AuAl (Cmmm) by PBEsol → volume 16.5 Å³/atom
monoclinic ScSbSeTe2 (No. 8) by PET-OMat-S (machine-learned potential) → bulk modulus 21 GPa
cubic CuNi2O4 (No. 227), (001) in-plane biaxial strain of +0.8% by PW91 (remark: doubtful) → density of states within about 0.4 eV of the Fermi level 0.551 states/eV per atom
Ta4N (Pm-3m) by PBE → volume 15.8 Å³/atom
hexagonal ordered TiSi0.5Ge0.5 (No. 187) by PBEsol → calculated band gap 0.00 eV
rhombohedral ordered Ca0.25Sr0.75O2 (No. 148) by SevenNet-l3i5 (machine-learned potential) → elastic constant C11 105.1 GPa, elastic constant C12 70.84 GPa, elastic constant C13 50.76 GPa, elastic constant C33 113.9 GPa, elastic constant C44 5.10 GPa
Ga3TeSeS, two-dimensional crystal by r2SCAN → electron affinity 3.70 eV
rock-salt RbF (Fm-3m) by GW (G₀W₀@PBE) → calculated smallest direct gap 8.803 eV; vs experiment: band gap = 10.3 eV (rock salt, mostly low-temperature values)
TiSSe, sheet, +1.2% uniaxial strain in its plane, at right angles to a shortest lattice vector by revPBE (remark: doubtful) → density of states within about 0.2 eV of the Fermi level 0.144 states/eV per atom
monoclinic calcium bromide chloride (CaBrCl) (No. 10), (001) in-plane biaxial strain of -1.2% by PBE+D3(BJ) → mean electron mass 0.79 m_e
L10 PdZn (No. 123), +1.6% uniaxial strain parallel to [001] by PBE → lowest optical phonon at the zone centre (negative if imaginary) 149.3 cm⁻¹
rhombohedral Sc2Ga2AlN5 (No. 160) by MACE-MPA-0 (machine-learned potential) → shear modulus (Hill average) 121.3 GPa, Young's modulus (Hill average) 305.8 GPa, elastic constant C11 412.9 GPa, elastic constant C12 134.1 GPa, elastic constant C13 91.51 GPa, elastic constant C33 452.8 GPa
monoclinic ScIn2AlO6 (No. 8), (010) in-plane biaxial strain of +1% by LDA → calculated smallest direct gap 2.472 eV
tetragonal SnCO4 (No. 82), (001) in-plane biaxial strain of -2.4% by PET-OMAD-S (machine-learned potential) → energy relative to the unstrained cell 1.635 meV/atom, mean in-plane stress, positive in tension -0.873 GPa
1T-tantalum diselenide (No. 164) by LDA (remark: without LO-TO splitting) → top optical phonon 271 cm-1
monoclinic HfZr3Ti2N6 (No. 8), (001) in-plane biaxial strain of -1% by PET-OMat-S (machine-learned potential) → energy relative to the unstrained cell 3.487 meV/atom, mean in-plane stress, positive in tension -4.980 GPa